Relaxed structures from a DFT study of N2H4 adsorbed on fluorinated rutile TiO2(110), with 5.2 terminal F and 5.2 bridging F per nm²

They can include metastable forms and reference structures, such as a clean host or a free molecule. Learned potentials proposed many of the starting structures, and made any amorphous part.

A slab (F12H16N2O72Ti36), relaxed in r2SCAN+rVV10 with the first 54 atoms held:
138
Lattice="10.9719 0 0 3.3121 10.4601 0 0 0 28" pbc="T T F"
H 0.694 0.504 5
H 3.074 2.247 5
H 5.455 3.991 5
H 7.835 5.734 5
H 10.216 7.477 5
H 12.597 9.221 5
H 6.2 1.511 5.433
O 2.484 1.582 5.391
O 4.865 3.325 5.391
H 8.581 3.255 5.433
H 10.962 4.998 5.433
O 7.245 5.068 5.391
H 2.371 6.741 5.433
O 9.626 6.812 5.391
H 4.751 8.485 5.433
O 12.007 8.555 5.391
H 7.132 10.228 5.433
O 3.415 10.299 5.391
O 6.676 0.872 6.001
O 9.057 2.615 6.001
O 11.438 4.358 6.001
O 2.846 6.102 6.001
O 5.227 7.845 6.001
O 7.608 9.588 6.001
Ti 0 0 7.27
Ti 5.486 0 7.27
O 9.032 0.152 7.27
O 4.321 1.591 7.27
Ti 2.381 1.743 7.27
Ti 7.867 1.743 7.27
O 11.413 1.895 7.27
O 6.701 3.335 7.27
Ti 4.761 3.487 7.27
Ti 10.247 3.487 7.27
O 2.821 3.639 7.27
O 9.082 5.078 7.27
Ti 1.656 5.23 7.27
Ti 7.142 5.23 7.27
O 5.202 5.382 7.27
O 11.463 6.821 7.27
Ti 4.037 6.973 7.27
Ti 9.523 6.973 7.27
O 7.583 7.125 7.27
O 2.871 8.565 7.27
Ti 6.417 8.717 7.27
Ti 11.903 8.717 7.27
O 9.963 8.869 7.27
O 5.252 10.308 7.27
O 6.676 0.872 8.538
O 9.057 2.615 8.538
O 11.438 4.358 8.538
O 2.846 6.102 8.538
O 5.227 7.845 8.538
O 7.608 9.588 8.538
O 2.398 1.74 9.282
O 4.78 3.48 9.282
O 7.167 5.216 9.281
O 9.545 6.958 9.28
O 11.922 8.71 9.28
O 3.327 10.455 9.283
Ti 1.234 0.877 10.547
Ti 6.694 0.858 10.474
O 4.754 1.001 10.523
O 11.003 2.47 10.531
O 9.522 4.492 10.536
O 4.802 5.959 10.515
Ti 2.874 6.098 10.474
Ti 8.364 6.122 10.548
O 7.173 7.699 10.528
Ti 5.242 7.841 10.503
O 3.318 7.984 10.523
O 9.548 9.435 10.516
Ti 7.629 9.59 10.503
O 5.692 9.722 10.534
O 8.619 0.727 10.558
Ti 3.606 2.626 10.585
Ti 9.087 2.625 10.556
O 7.142 2.741 10.559
O 2.412 4.216 10.558
Ti 11.439 4.346 10.555
Ti 5.985 4.354 10.557
O 11.909 6.232 10.559
Ti 10.769 7.856 10.557
Ti 13.136 9.603 10.586
O 0.023 0.002 11.822
O 2.39 1.735 11.82
O 4.788 3.477 11.807
O 7.16 5.232 11.818
O 9.531 6.969 11.819
O 11.923 8.701 11.807
O 6.62 0.813 12.479
O 2.933 6.149 12.479
O 5.239 7.85 12.522
O 7.613 9.589 12.522
O 9.103 2.652 12.554
O 11.402 4.336 12.554
Ti 7.837 1.785 13.525
Ti 12.612 5.281 13.524
O 9.011 0.135 13.701
O 6.721 3.296 13.727
O 2.858 3.665 13.7
O 11.508 6.802 13.726
Ti 6.367 8.802 13.681
Ti 5.443 0.066 13.766
O 4.338 1.553 13.809
O 9.124 5.035 13.783
Ti 7.095 5.287 13.835
O 5.21 5.407 13.812
Ti 4.002 7.044 13.766
Ti 9.5 7.047 13.835
O 7.581 7.144 13.798
O 2.918 8.547 13.81
O 9.952 8.88 13.811
O 5.268 10.302 13.799
Ti 10.919 0.084 13.882
Ti 2.332 1.831 13.88
O 11.387 1.946 13.855
Ti 4.762 3.517 13.902
Ti 11.891 8.737 13.9
Ti 10.179 3.596 14.116
F 6.691 0.861 14.977
F 8.929 2.329 15.018
F 11.764 4.404 15.017
F 2.867 6.094 14.976
F 5.259 7.854 15.031
F 7.604 9.571 15.031
F 7.224 5.116 15.622
F 9.622 6.871 15.622
F 10.907 0.043 15.657
F 2.377 1.829 15.655
F 4.784 3.466 15.66
F 11.93 8.701 15.66
N 9.801 4.112 16.241
H 8.795 4.104 16.412
H 10.111 5.067 16.418
H 10.108 2.295 16.996
H 11.437 3.262 16.989
N 10.437 3.241 17.169

A slab (F12H16N2O72Ti36), relaxed in r2SCAN+rVV10 with the first 54 atoms held:
138
Lattice="10.9719 0 0 3.3121 10.4601 0 0 0 28" pbc="T T F"
H 0.694 0.504 5
H 3.074 2.247 5
H 5.455 3.991 5
H 7.835 5.734 5
H 10.216 7.477 5
H 12.597 9.221 5
H 6.2 1.511 5.433
O 2.484 1.582 5.391
O 4.865 3.325 5.391
H 8.581 3.255 5.433
H 10.962 4.998 5.433
O 7.245 5.068 5.391
H 2.371 6.741 5.433
O 9.626 6.812 5.391
H 4.751 8.485 5.433
O 12.007 8.555 5.391
H 7.132 10.228 5.433
O 3.415 10.299 5.391
O 6.676 0.872 6.001
O 9.057 2.615 6.001
O 11.438 4.358 6.001
O 2.846 6.102 6.001
O 5.227 7.845 6.001
O 7.608 9.588 6.001
Ti 0 0 7.27
Ti 5.486 0 7.27
O 9.032 0.152 7.27
O 4.321 1.591 7.27
Ti 2.381 1.743 7.27
Ti 7.867 1.743 7.27
O 11.413 1.895 7.27
O 6.701 3.335 7.27
Ti 4.761 3.487 7.27
Ti 10.247 3.487 7.27
O 2.821 3.639 7.27
O 9.082 5.078 7.27
Ti 1.656 5.23 7.27
Ti 7.142 5.23 7.27
O 5.202 5.382 7.27
O 11.463 6.821 7.27
Ti 4.037 6.973 7.27
Ti 9.523 6.973 7.27
O 7.583 7.125 7.27
O 2.871 8.565 7.27
Ti 6.417 8.717 7.27
Ti 11.903 8.717 7.27
O 9.963 8.869 7.27
O 5.252 10.308 7.27
O 6.676 0.872 8.538
O 9.057 2.615 8.538
O 11.438 4.358 8.538
O 2.846 6.102 8.538
O 5.227 7.845 8.538
O 7.608 9.588 8.538
O 2.406 1.73 9.28
O 4.785 3.474 9.281
O 7.162 5.222 9.282
O 9.54 6.968 9.283
O 11.923 8.714 9.284
O 3.334 10.454 9.281
O 4.758 1.004 10.534
O 11.01 2.47 10.515
Ti 3.56 2.6 10.545
Ti 9.073 2.603 10.475
O 2.411 4.211 10.527
Ti 11.442 4.345 10.502
O 9.525 4.495 10.525
O 4.785 5.946 10.515
Ti 2.857 6.093 10.503
O 11.9 6.234 10.536
Ti 5.232 7.826 10.474
O 3.303 7.973 10.524
O 9.551 9.441 10.528
O 8.621 0.728 10.555
Ti 1.177 0.832 10.556
Ti 6.668 0.852 10.558
O 7.145 2.744 10.559
Ti 5.963 4.338 10.557
Ti 8.328 6.085 10.584
O 7.167 7.698 10.553
Ti 10.711 7.815 10.551
Ti 7.63 9.588 10.553
Ti 13.078 9.563 10.587
O 5.691 9.714 10.561
O 2.401 1.746 11.818
O 4.772 3.476 11.82
O 7.155 5.219 11.808
O 9.541 6.978 11.821
O 11.909 8.711 11.824
O 3.334 10.45 11.81
O 9.138 2.654 12.48
O 11.448 4.359 12.519
O 2.855 6.103 12.52
O 5.174 7.785 12.479
O 7.656 9.619 12.548
O 6.643 0.842 12.553
Ti 7.84 1.791 13.528
Ti 6.391 8.76 13.521
O 9.059 0.177 13.727
O 6.743 3.319 13.722
Ti 12.578 5.309 13.675
O 7.563 7.113 13.713
O 5.276 10.277 13.732
O 4.363 1.536 13.814
Ti 2.331 1.797 13.828
O 11.416 1.917 13.802
Ti 4.737 3.558 13.831
Ti 10.206 3.555 13.761
O 2.824 3.658 13.783
O 9.124 5.056 13.797
O 5.188 5.391 13.815
O 11.479 6.811 13.785
Ti 3.992 7.041 13.765
O 2.894 8.529 13.798
Ti 10.968 0.033 13.898
Ti 7.125 5.25 13.901
Ti 9.471 7.05 13.886
Ti 11.858 8.796 13.892
O 9.939 8.92 13.884
Ti 5.413 0.092 14.131
F 6.959 0.958 15.028
F 9.075 2.611 14.977
F 11.469 4.364 15.025
F 2.839 6.086 15.028
F 5.24 7.838 14.978
F 7.474 9.325 15.015
F 2.432 1.698 15.624
F 4.848 3.38 15.625
F 7.173 5.211 15.66
F 9.482 6.966 15.653
F 11.941 8.752 15.658
F 3.356 10.432 15.659
H 5 1.635 16.346
N 5.109 0.617 16.396
H 6.014 0.44 16.825
H 3.213 0.426 16.92
N 4.117 0.122 17.271
H 7.463 9.569 17.259

A slab (F12H16N2O72Ti36), relaxed in r2SCAN+rVV10 with the first 54 atoms held:
138
Lattice="10.9719 0 0 3.3121 10.4601 0 0 0 28" pbc="T T F"
H 0.694 0.504 5
H 3.074 2.247 5
H 5.455 3.991 5
H 7.835 5.734 5
H 10.216 7.477 5
H 12.597 9.221 5
H 6.2 1.511 5.433
O 2.484 1.582 5.391
O 4.865 3.325 5.391
H 8.581 3.255 5.433
H 10.962 4.998 5.433
O 7.245 5.068 5.391
H 2.371 6.741 5.433
O 9.626 6.812 5.391
H 4.751 8.485 5.433
O 12.007 8.555 5.391
H 7.132 10.228 5.433
O 3.415 10.299 5.391
O 6.676 0.872 6.001
O 9.057 2.615 6.001
O 11.438 4.358 6.001
O 2.846 6.102 6.001
O 5.227 7.845 6.001
O 7.608 9.588 6.001
Ti 0 0 7.27
Ti 5.486 0 7.27
O 9.032 0.152 7.27
O 4.321 1.591 7.27
Ti 2.381 1.743 7.27
Ti 7.867 1.743 7.27
O 11.413 1.895 7.27
O 6.701 3.335 7.27
Ti 4.761 3.487 7.27
Ti 10.247 3.487 7.27
O 2.821 3.639 7.27
O 9.082 5.078 7.27
Ti 1.656 5.23 7.27
Ti 7.142 5.23 7.27
O 5.202 5.382 7.27
O 11.463 6.821 7.27
Ti 4.037 6.973 7.27
Ti 9.523 6.973 7.27
O 7.583 7.125 7.27
O 2.871 8.565 7.27
Ti 6.417 8.717 7.27
Ti 11.903 8.717 7.27
O 9.963 8.869 7.27
O 5.252 10.308 7.27
O 6.676 0.872 8.538
O 9.057 2.615 8.538
O 11.438 4.358 8.538
O 2.846 6.102 8.538
O 5.227 7.845 8.538
O 7.608 9.588 8.538
O 2.399 1.74 9.281
O 4.781 3.48 9.282
O 7.167 5.216 9.281
O 9.546 6.958 9.28
O 11.922 8.709 9.28
O 3.328 10.455 9.283
Ti 1.233 0.876 10.545
Ti 6.693 0.857 10.474
O 4.754 1.001 10.523
O 11.002 2.47 10.531
O 9.522 4.492 10.536
O 4.802 5.959 10.515
Ti 2.874 6.097 10.474
Ti 8.364 6.121 10.549
O 7.173 7.699 10.527
Ti 5.241 7.841 10.503
O 3.318 7.983 10.524
O 9.548 9.434 10.515
Ti 7.628 9.588 10.503
O 5.692 9.722 10.534
O 8.619 0.727 10.557
Ti 3.606 2.624 10.587
Ti 9.087 2.625 10.556
O 7.142 2.741 10.559
O 2.412 4.216 10.557
Ti 11.44 4.346 10.555
Ti 5.985 4.353 10.555
O 11.909 6.232 10.559
Ti 10.768 7.855 10.555
Ti 13.135 9.603 10.588
O 0.023 0.002 11.822
O 2.39 1.735 11.819
O 4.788 3.477 11.807
O 7.16 5.232 11.818
O 9.531 6.968 11.818
O 11.923 8.701 11.807
O 6.62 0.813 12.479
O 2.933 6.148 12.479
O 5.239 7.85 12.522
O 7.614 9.588 12.522
O 9.103 2.652 12.553
O 11.403 4.336 12.554
Ti 7.837 1.786 13.524
Ti 12.612 5.281 13.525
O 9.011 0.136 13.701
O 6.721 3.296 13.726
O 2.859 3.665 13.7
O 11.508 6.802 13.726
Ti 6.367 8.801 13.681
Ti 5.443 0.067 13.765
O 4.339 1.553 13.807
O 9.125 5.034 13.782
Ti 7.094 5.287 13.834
O 5.21 5.407 13.811
Ti 4 7.046 13.765
Ti 9.5 7.048 13.834
O 7.581 7.143 13.798
O 2.917 8.547 13.808
O 9.952 8.88 13.81
O 5.268 10.301 13.798
Ti 10.919 0.085 13.882
Ti 2.332 1.83 13.879
O 11.388 1.945 13.855
Ti 4.762 3.517 13.901
Ti 11.891 8.737 13.9
Ti 10.178 3.598 14.116
F 6.691 0.86 14.976
F 8.93 2.329 15.017
F 11.764 4.405 15.018
F 2.868 6.094 14.976
F 5.259 7.854 15.031
F 7.604 9.572 15.031
F 7.225 5.115 15.621
F 9.621 6.87 15.621
F 10.908 0.039 15.656
F 2.378 1.827 15.654
F 4.783 3.466 15.66
F 11.931 8.7 15.659
N 9.8 4.112 16.241
H 8.795 4.106 16.415
H 10.11 5.068 16.416
H 10.109 2.295 16.994
H 11.436 3.265 16.995
N 10.435 3.242 17.171

A slab (F12H16N2O72Ti36), relaxed in r2SCAN+rVV10 with the first 54 atoms held:
138
Lattice="10.9719 0 0 3.3121 10.4601 0 0 0 28" pbc="T T F"
H 0.694 0.504 5
H 3.074 2.247 5
H 5.455 3.991 5
H 7.835 5.734 5
H 10.216 7.477 5
H 12.597 9.221 5
H 6.2 1.511 5.433
O 2.484 1.582 5.391
O 4.865 3.325 5.391
H 8.581 3.255 5.433
H 10.962 4.998 5.433
O 7.245 5.068 5.391
H 2.371 6.741 5.433
O 9.626 6.812 5.391
H 4.751 8.485 5.433
O 12.007 8.555 5.391
H 7.132 10.228 5.433
O 3.415 10.299 5.391
O 6.676 0.872 6.001
O 9.057 2.615 6.001
O 11.438 4.358 6.001
O 2.846 6.102 6.001
O 5.227 7.845 6.001
O 7.608 9.588 6.001
Ti 0 0 7.27
Ti 5.486 0 7.27
O 9.032 0.152 7.27
O 4.321 1.591 7.27
Ti 2.381 1.743 7.27
Ti 7.867 1.743 7.27
O 11.413 1.895 7.27
O 6.701 3.335 7.27
Ti 4.761 3.487 7.27
Ti 10.247 3.487 7.27
O 2.821 3.639 7.27
O 9.082 5.078 7.27
Ti 1.656 5.23 7.27
Ti 7.142 5.23 7.27
O 5.202 5.382 7.27
O 11.463 6.821 7.27
Ti 4.037 6.973 7.27
Ti 9.523 6.973 7.27
O 7.583 7.125 7.27
O 2.871 8.565 7.27
Ti 6.417 8.717 7.27
Ti 11.903 8.717 7.27
O 9.963 8.869 7.27
O 5.252 10.308 7.27
O 6.676 0.872 8.538
O 9.057 2.615 8.538
O 11.438 4.358 8.538
O 2.846 6.102 8.538
O 5.227 7.845 8.538
O 7.608 9.588 8.538
O 2.4 1.742 9.283
O 4.782 3.48 9.28
O 7.169 5.218 9.28
O 9.547 6.959 9.281
O 11.923 8.711 9.282
O 3.329 10.456 9.281
Ti 1.177 0.836 10.549
Ti 6.68 0.85 10.474
O 4.752 0.999 10.524
O 11 2.468 10.531
O 9.519 4.49 10.536
O 4.799 5.957 10.515
Ti 2.863 6.087 10.473
Ti 8.31 6.081 10.547
O 7.171 7.697 10.529
Ti 5.228 7.832 10.503
O 3.315 7.982 10.524
O 9.545 9.433 10.515
Ti 7.616 9.579 10.503
O 5.69 9.72 10.534
O 8.617 0.725 10.559
Ti 3.549 2.583 10.585
Ti 9.075 2.615 10.554
O 7.14 2.74 10.56
O 2.409 4.214 10.559
Ti 5.93 4.313 10.559
Ti 11.427 4.338 10.555
O 11.907 6.23 10.559
Ti 10.712 7.815 10.559
Ti 13.078 9.561 10.583
O 0.022 0.001 11.821
O 2.387 1.733 11.823
O 4.785 3.475 11.808
O 7.16 5.232 11.82
O 9.532 6.969 11.819
O 11.919 8.699 11.808
O 6.617 0.812 12.48
O 2.932 6.147 12.479
O 5.237 7.849 12.523
O 7.612 9.588 12.523
O 9.101 2.651 12.554
O 11.4 4.335 12.554
Ti 7.835 1.786 13.524
Ti 12.608 5.281 13.524
O 9.009 0.134 13.7
O 6.72 3.296 13.727
O 2.857 3.664 13.701
O 11.507 6.802 13.728
Ti 6.363 8.803 13.681
Ti 5.44 0.066 13.766
O 4.337 1.552 13.81
O 9.125 5.034 13.784
Ti 7.092 5.285 13.836
O 5.209 5.407 13.811
Ti 3.998 7.045 13.765
Ti 9.495 7.047 13.837
O 7.581 7.142 13.799
O 2.916 8.546 13.808
O 9.95 8.879 13.813
O 5.267 10.302 13.8
Ti 10.915 0.084 13.879
Ti 2.329 1.83 13.883
O 11.386 1.945 13.856
Ti 4.758 3.516 13.9
Ti 11.888 8.735 13.902
Ti 10.176 3.595 14.115
F 6.689 0.86 14.977
F 8.928 2.326 15.017
F 11.762 4.403 15.017
F 2.866 6.094 14.977
F 5.257 7.853 15.031
F 7.602 9.57 15.032
F 7.225 5.117 15.623
F 9.62 6.87 15.623
F 10.905 0.039 15.655
F 2.375 1.829 15.658
F 4.781 3.466 15.659
F 11.931 8.702 15.661
N 9.8 4.108 16.243
H 8.796 4.097 16.418
H 10.108 5.064 16.417
H 10.119 2.29 16.988
H 11.442 3.265 16.99
N 10.441 3.237 17.168

A slab (F12H16N2O72Ti36), relaxed in r2SCAN+rVV10 with the first 54 atoms held:
138
Lattice="10.9719 0 0 3.3121 10.4601 0 0 0 28" pbc="T T F"
H 0.694 0.504 5
H 3.074 2.247 5
H 5.455 3.991 5
H 7.835 5.734 5
H 10.216 7.477 5
H 12.597 9.221 5
H 6.2 1.511 5.433
O 2.484 1.582 5.391
O 4.865 3.325 5.391
H 8.581 3.255 5.433
H 10.962 4.998 5.433
O 7.245 5.068 5.391
H 2.371 6.741 5.433
O 9.626 6.812 5.391
H 4.751 8.485 5.433
O 12.007 8.555 5.391
H 7.132 10.228 5.433
O 3.415 10.299 5.391
O 6.676 0.872 6.001
O 9.057 2.615 6.001
O 11.438 4.358 6.001
O 2.846 6.102 6.001
O 5.227 7.845 6.001
O 7.608 9.588 6.001
Ti 0 0 7.27
Ti 5.486 0 7.27
O 9.032 0.152 7.27
O 4.321 1.591 7.27
Ti 2.381 1.743 7.27
Ti 7.867 1.743 7.27
O 11.413 1.895 7.27
O 6.701 3.335 7.27
Ti 4.761 3.487 7.27
Ti 10.247 3.487 7.27
O 2.821 3.639 7.27
O 9.082 5.078 7.27
Ti 1.656 5.23 7.27
Ti 7.142 5.23 7.27
O 5.202 5.382 7.27
O 11.463 6.821 7.27
Ti 4.037 6.973 7.27
Ti 9.523 6.973 7.27
O 7.583 7.125 7.27
O 2.871 8.565 7.27
Ti 6.417 8.717 7.27
Ti 11.903 8.717 7.27
O 9.963 8.869 7.27
O 5.252 10.308 7.27
O 6.676 0.872 8.538
O 9.057 2.615 8.538
O 11.438 4.358 8.538
O 2.846 6.102 8.538
O 5.227 7.845 8.538
O 7.608 9.588 8.538
O 2.401 1.736 9.281
O 4.785 3.474 9.283
O 7.168 5.215 9.282
O 9.551 6.959 9.285
O 11.929 8.705 9.28
O 3.333 10.454 9.28
O 8.617 0.722 10.547
Ti 6.677 0.853 10.474
O 4.752 0.996 10.529
O 11.004 2.462 10.522
O 2.412 4.213 10.546
O 9.523 4.485 10.542
O 4.8 5.953 10.512
Ti 2.856 6.093 10.475
Ti 8.315 6.072 10.548
O 7.174 7.693 10.523
Ti 5.233 7.823 10.504
O 3.318 7.98 10.53
O 9.549 9.432 10.511
Ti 7.62 9.573 10.504
O 5.693 9.716 10.541
Ti 1.186 0.829 10.55
Ti 3.567 2.596 10.554
Ti 9.081 2.607 10.554
O 7.142 2.738 10.567
Ti 5.946 4.322 10.589
Ti 11.434 4.328 10.559
O 11.907 6.228 10.568
Ti 10.696 7.802 10.591
Ti 13.065 9.551 10.553
O 2.39 1.735 11.821
O 4.771 3.48 11.809
O 7.168 5.224 11.822
O 9.535 6.958 11.826
O 11.917 8.718 11.81
O 3.338 10.456 11.819
O 6.631 0.801 12.48
O 9.127 2.615 12.55
O 2.936 6.129 12.48
O 5.258 7.816 12.52
O 7.639 9.558 12.521
O 11.426 4.299 12.553
Ti 7.922 1.674 13.524
Ti 1.716 5.16 13.529
O 9.034 0.152 13.74
O 6.707 3.287 13.708
O 2.843 3.652 13.729
O 11.518 6.808 13.72
Ti 6.502 8.611 13.678
O 4.348 1.542 13.81
Ti 2.465 1.667 13.832
O 11.397 1.919 13.819
O 5.218 5.395 13.805
Ti 4.112 6.882 13.762
O 7.602 7.111 13.792
O 2.918 8.528 13.796
O 9.96 8.869 13.806
O 5.296 10.272 13.778
Ti 3.372 10.361 13.83
Ti 8.871 10.366 13.765
Ti 4.797 3.435 13.903
O 9.147 5.007 13.877
Ti 7.223 5.125 13.887
Ti 9.607 6.872 13.893
Ti 11.953 8.673 13.898
Ti 10.337 3.355 14.132
F 6.695 0.858 14.979
F 8.789 2.538 15.017
F 11.626 4.573 15.028
F 2.869 6.092 14.978
F 5.263 7.843 15.026
F 7.613 9.556 15.029
F 10.976 0.021 15.626
F 2.33 1.822 15.627
F 4.781 3.479 15.662
F 7.153 5.153 15.654
F 9.598 6.957 15.66
F 11.922 8.726 15.66
H 11.689 2.518 16.351
N 10.745 2.913 16.398
H 10.834 3.831 16.827
H 10.019 1.152 16.921
N 9.985 2.106 17.27
H 9.023 2.427 17.256
